According to rev-vdW-DF2, Al(C2H5) adsorbed on Al/Co-terminated CoAl(110) has a d_min(Al–Co), adsorbate Al to surface Co of 2.37 angstrom, a shortest Al-Al bond length at the adsorbate/surface interface of 2.77 angstrom, a r(Al–C) within the adsorbate of 1.97 angstrom, a r(C–H) within the adsorbate of 1.10 angstrom and a d(C–C) in the adsorbate of 1.54 angstrom. At the rev-vdW-DF2 level, Al(Me-amd) adsorbed on Co(0001) (Me-amd: N,N'-dimethylacetamidinate) shows a d_min(Al–Co), adsorbate Al to surface Co of 2.37 angstrom, a r(Al–N) within the adsorbate of 1.93 angstrom, a length of the longest C-N bond within the adsorbed species of 1.44 angstrom, a r(Al–C) within the adsorbate of 2.35 angstrom and a d(C–C) in the adsorbate of 1.49 angstrom.